First-principles data

[HSE06-D3(BJ)] NH2/NH-terminated β-Si3N4(0001) (6.0 NH2 nm⁻², 6.0 NH nm⁻²), band of the Si-N stretch of NH2 bonded to Si (one mode per cell) at the reacting site after the step N-H* + SiMe3Cl → N-SiMe2Cl* + CH4, A_cell = 1.5 nm² (remark: such values missed their lab check in r2SCAN+rVV10; the product may have lower forms): harmonic vibrational frequency = 863 1/cm
[HSE06 hybrid DFT] V_O + SH complex near the a-SiO2/a-InGaZnO4 interface, within non-crystalline InGaZnO4, 0.8 Å from interface no. 1 (remark: one site in one model; the passivant doesn't stay bonded at the defect): total spin moment in charge state +4 = 1 μB, highest Hirshfeld atomic spin density, on S, q = +4 = 0.70 μB
[RPBE] TiAl [P4/mmm], L10 structure, in hydrostatic tension: mean stress σm in hydrostatic tension at 12% mean normal strain = 18.3 GPa, mean stress σm in hydrostatic tension at 14% mean normal strain = 18.8 GPa, mean stress σm in hydrostatic tension at 16% mean normal strain = 19.0 GPa, mean stress σm in hydrostatic tension at 18% mean normal strain = 18.9 GPa, mean stress σm in hydrostatic tension at 20% mean normal strain = 18.5 GPa
[HSE06 hybrid DFT] quartz-type GeO2, N–Hf complex (N(O)–Hf(Ge)), charge +1, spin 1, about C1 symmetry, nucleus: N with 1 Ge at 1.90 Å and 1 Hf at 2.35 Å, part of the defect and with the most spin: nitrogen-14 hyperfine interaction tensor eigenvalue closest to zero = -21.7 MHz, intermediate-magnitude principal value of the ¹⁴N hyperfine tensor = 44.8 MHz, largest-magnitude principal value of the ¹⁴N hyperfine tensor = 45.4 MHz, part of the ¹⁴N hyperfine constant a_iso due to core-electron spin polarization = -45.3 MHz
[HSE06 hybrid DFT] interstitial H in amorphous In-Sc oxide (In:Sc = 5:1), mean over 7 sites with 2 In around the site, Fermi level at the conduction band minimum, against ½H2 (remark: a learned potential made the glass; not checked against measurements): E_form at charge -1 (only hydride sites included at charge -1) = 1.32 eV
[ωB97X-D3(BJ)] the reactant complex of the gas-phase abstraction Al(C2H5)3 + O → Al(C2H4)(C2H5)2 + OH, triplet: d(C–H) for the bond broken by the reaction = 1.10 Å, C–H Mayer BO (bond cleaved in the reaction) = 0.96, O–H distance (bond formed in the reaction) = 2.93 Å, Mayer bond order of the new O–H bond made by the reaction = 0.00
[HSE06-D3(BJ)//r²SCAN+rVV10] hydroxylated wurtzite ZnO(10-10), with 3.0 terminal OH, 3.0 bridging OH and 3.0 H2O per nm², reaction O-H* + SiH2(NEt2)2 → O-SiH2(NEt2)* + HNEt2 (first ligand exchange), 1.34 nm² cell (remark: not checked against measurements; the by-product is still bonded): reaction energy from separated reactants to adsorbed products, before desorption = -0.65 eV, energy required to desorb the gaseous product = 0.83 eV
[LAK on r²SCAN geometries] amorphous In-Ga-Zn oxide (In:Ga:Zn = 1:1:2), Zn atom (bonded to 4 O at 1.94 to 1.98 Å), defect-free, quenched sample 7 (remark: such values missed their lab check; a learned potential made the glass): ⁶⁷Zn quadrupole coupling constant (C_Q) = 7.0 MHz
[r2SCAN meta-GGA] zinc-blende ZnS [F-43m], vacancy of S, charge +2: mean QTAIM charge q(Zn) of 4 atoms 2.9 Å from the centre of the defect = 0.91 e, mean QTAIM charge q(S) of 12 atoms 3.8 Å from the centre of the defect = -0.93 e
[RPBE on r²SCAN+rVV10 geometries] HfN/Ga0.67Sc0.33N/HfN stack in short circuit ((0001)-oriented wurtzite film, Hf-terminated (111) electrodes), 8 cation layers thick, ordered alloy with zigzag minority-cation chains, rock-salt HfN strained to match the film, single domain (remark: not checked against measurements; an interface reacted; sensitive to the k-mesh): out-of-plane electric field in the film (negative when opposite to the polarization) = -1.5 MV/cm
[ωB97M-V/SMD//B3LYP-D4] second transition state in the aqueous cleavage of the Si-H bond of SiH3-H by HF2⁻ with NH4⁺, 3 further explicit waters, etchant at 1 mol/L, its parts already together, associative path; at this point: Si-H breaks and H transfer: Wiberg bond index of the Si–H bond to the leaving group = 0.38, q_IAO(central Si) = 0.89 e, IAO atomic charge on the departing H atom = -0.25 e
[r2SCAN meta-GGA] wurtzite GaN, Al–Al complex (Al(Ga)–Al(Ga)), in the q = 0 charge state: Bader effective charge of an individual N atom at a distance of 3.3 Å from the defect center = -1.80 e, Bader effective charge of an individual Ga atom at a distance of 4.0 Å from the defect center = 1.61 e, mean QTAIM charge q(Ga) of 2 atoms 4.6 Å from the centre of the defect = 1.61 e